At the PBEsol level, tetragonal Zr2Ta2Rh (I4/mmm, No. 139) shows a C33 of 238.0 GPa, a C44 of 62.75 GPa, a direction-averaged Drude plasma frequency of 4.676 eV, a ħω_p,ab of 5.274 eV, a c-axis Drude plasma frequency of 3.160 eV and a direction-averaged ρλ of 9.175 10⁻¹⁶ Ω m².